Q: What does PBEsol give for Fe2Ru3Co4Ni (#6) (remark: doubtful: the cell and its end members may not have kept one structure)?
A: The formation energy referenced to the P4/m phases of Fe5Co4Ni and Ru5Co4Ni is 65.42 meV/atom.